{"formula": "ordered MgHf0.5Ti1.5O5", "sg": "Cm, No. 8", "xc": "PBEsol", "energy of mixing from MgTi2O5 and MgHf2O5 in the Cmcm structure [meV/atom]": 12.14}